DFT results

Compound, Symmetry, System, Functional, Result
ordered In0.25Ga0.75S, "P3m1, trigonal", -, HSE, calculated bandgap 2.15 eV
MgO2Sn, -, "2D form, +3% uniaxial strain along a shortest lattice vector", r²SCAN, "total energy per atom referenced to zero strain 3.714 meV per atom; σ_2D (uniaxial, tensile positive) 1.087 N/m"
Zr2VRu3Si3, Amm2, -, optB88-vdW, DOS within ~0.2 eV of E_F 0.641 states/eV per atom; spin polarization around the Fermi energy 9.79 %; largest atomic spin magnetic moment 0.744 μ_B
CoNi2Ru, "P3m1, trigonal", -, MACE-MPA-0 (machine-learned potential), formation energy 0.11 eV per atom
tetragonal BaO3Ti, -, -, GGA-PBEsol, ΔE (vs. R3m phase) 1.31 meV per atom
ordered Si0.5Ge0.25Sn0.25, "Cm, monoclinic", "-3.6% uniaxial strain along [100], other dimensions held", GFN1-xTB (tight binding), total energy per atom referenced to zero strain 3.866 meV per atom; uniaxial stress σ (positive in tension) -2.135 GPa
Co3Pt2Ni3, P-4m2, -1.6% biaxial strain in the (001) plane, EAM (force field), V/N 11.5 Å³/atom
Cu4In3AlO8, P2/m, at 4 GPa, SCAN, calculated smallest direct gap 0.978 eV